crystal	space group	system	theory	remark	result	experiment
SnBiSbTe₄	-	free-standing 2D crystal, parallel-stacked bilayer, Te on top of Te	rev-vdW-DF2	doubtful	E_vac − E_CBM 4.54 eV	-
MgCdHg2Te4	Pm	1 + 1 superlattice	GGA-PBEsol	-	calculated density 6.337 g/cm^3; ⟨dNN⟩ 2.805 Å; lattice parameter a 7.508 Å; b lattice parameter 4.607 Å; cell parameter along the c axis 7.942 Å; lattice parameter β (conventional cell) 90.03 deg	-
trigonal NbMoSe₂S₂	#156	2/2 superlattice	GFN1-xTB (tight binding)	-	density of states within about 0.4 eV of the Fermi energy 0.504 states/eV per atom; highest phonon frequency at q = 0 for the cell used in the calculation 362.0 cm^-1	-
α-nickel monosulfide	-	-	GGA-PBE	-	formation energy -0.27 eV/atom	formation enthalpy = -92.8 kJ/mol, or -0.481 eV/atom (NiAs type, 298 K)